Hf1 Pt2 S6 in R-3, rhombohedral, 2D slab, layer number N = 1 by vdW-DF3-opt1 => directionally averaged hole effective mass (harmonic mean) 2.599 mₑ
Ge3AsP2 in C2/m by rVV10 => directionally averaged hole effective mass (harmonic mean) 0.273 mₑ, shear modulus (VRH average) 25.55 GPa, VRH Young's modulus 61.95 GPa, Poisson's ratio (Hill) 0.212
Cd1 Cu2 Ge1 S3 Se1 in Cm, monoclinic by DFT-PBEsol (remark: doubtful: the gap is so narrow that the bands may be inverted) => directionally averaged hole effective mass (harmonic mean) 1.045 mₑ
Al2 Ga3 Sb3 Se3 in Pmm2, orthorhombic by DFT (r2SCAN) => directionally averaged hole effective mass (harmonic mean) 0.244 mₑ, mixing energy relative to Al5Sb3Se3 and Ga5Sb3Se3 in the Pmm2 structure 21.97 meV per atom
Ag2 Ge1 S3 in P21/c, monoclinic by DFT (r2SCAN) => directionally averaged hole effective mass (harmonic mean) 1.446 mₑ
Bi1 La1 Te1 in Pnma, orthorhombic by MS1 => directionally averaged hole effective mass (harmonic mean) 0.324 mₑ
Bi2 Br1 I1 O2 in P4mm, tetragonal, 2D slab, layer number N = 1 by DFT (LDA) => directionally averaged hole effective mass (harmonic mean) 0.452 mₑ
Na3Ba3AsSb2 in P-62m by MS0 => directionally averaged hole effective mass (harmonic mean) 0.312 mₑ
O6 Ta2 V1 in C2/m, monoclinic by AK13 (remark: doubtful) => directionally averaged hole effective mass (harmonic mean) 7.490 mₑ
Ba1 Ge1 N4 Sn1 Sr1 in I-4, tetragonal by AM05 => directionally averaged hole effective mass (harmonic mean) 1.031 mₑ, mixing energy relative to BaSrSn2N4 and BaSrGe2N4 in the I-4 structure 17.08 meV per atom
Ag1 F4 Li3 Sr4 Te4 in I-42m, tetragonal by GAM (remark: doubtful) => directionally averaged hole effective mass (harmonic mean) 0.580 mₑ
Hf3 Se8 Zr1 in P1, triclinic by rev-vdW-DF2 => directionally averaged hole effective mass (harmonic mean) 0.269 mₑ
Al5PSb4 in R3m by DFT (r2SCAN) => directionally averaged hole effective mass (harmonic mean) 0.231 mₑ
As6 B1 Ga4 In1 in Pm, monoclinic by DFT (r2SCAN) (remark: doubtful: the gap is so narrow that the bands may be inverted) => directionally averaged hole effective mass (harmonic mean) 0.093 mₑ
Li3NbO4 in Pmn21 by DFT-PBEsol (remark: doubtful) => directionally averaged hole effective mass (harmonic mean) 3.696 mₑ
Br1 Cl1 Cs1 Hg1 I1 in P21/m, monoclinic by GAM (remark: doubtful) => directionally averaged hole effective mass (harmonic mean) 2.732 mₑ
Ga3 In1 Se3 Te1 in Cm, monoclinic, 2D slab, 2-layer stack by DFT (LDA) => directionally averaged hole effective mass (harmonic mean) 0.232 mₑ
ZrSHBr in R3m by rVV10 => directionally averaged hole effective mass (harmonic mean) 1.139 mₑ, shear modulus (VRH average) 25.20 GPa, VRH Young's modulus 63.94 GPa, stiffness matrix element C11 155.9 GPa, stiffness matrix element C12 45.16 GPa
Mo1 Se1 Te1 in P63mc, hexagonal by rev-vdW-DF2 => directionally averaged hole effective mass (harmonic mean) 1.170 mₑ
F1 Mo1 O4 Sc1 in C2/m, monoclinic by DFT (r2SCAN) (remark: doubtful) => directionally averaged hole effective mass (harmonic mean) 4.754 mₑ
Ag1 La3 O6 in P2/m, monoclinic by r2SCAN+D3(BJ)-ATM => directionally averaged hole effective mass (harmonic mean) 2.254 mₑ
Ge1 Sb4 Sn1 Te8 in C2/m, monoclinic, 2D slab, 2-layer stack by DFT (r2SCAN) (remark: doubtful) => directionally averaged hole effective mass (harmonic mean) 0.246 mₑ
Rb2TeSe2 in Cmc21 by MS0 => directionally averaged hole effective mass (harmonic mean) 1.279 mₑ
RbZnP in P-6m2 by DFT (r2SCAN) => directionally averaged hole effective mass (harmonic mean) 0.258 mₑ